Calculated properties

Task: estimate the ωB97M-V without VV10//ωB97X-D3(BJ) result for gaseous GeH3(NCO) (name: (isocyanato)germane) (remark: not checked against measurements).
Answer: mean static electronic polarizability volume α′ 7.74 Å^3

Task: estimate the ωB97M-V without VV10//ωB97X-D3(BJ) result for gaseous TiCpBr (name: bromo(cyclopentadienyl)titanium) (remark: not checked against measurements).
Answer: mean static electronic polarizability volume α′ 15.8 Å^3

Task: estimate the ωB97M-V without VV10//ωB97X-D3(BJ) result for gaseous Ga(vinyl)2 (name: divinylgallium) (remark: not checked against measurements).
Answer: mean static electronic polarizability volume α′ 13.3 Å^3

Q: What does ωB97M-V without VV10//ωB97X-D3(BJ) give for gaseous SeO2F (name: fluorodioxoselenium) (remark: not checked against measurements)?
A: The mean static electronic polarizability volume α′ is 5.77 Å^3.

Task: estimate the ωB97M-V without VV10//ωB97X-D3(BJ) result for gaseous PH2(NHtBu) (name: (tert-butylamino)phosphine) (remark: not checked against measurements).
Answer: mean static electronic polarizability volume α′ 12.9 Å^3

Task: estimate the ωB97M-V without VV10//ωB97X-D3(BJ) result for gaseous AlHCl2 (name: dichlorohydridoaluminium) (remark: not checked against measurements).
Answer: mean static electronic polarizability volume α′ 7.86 Å^3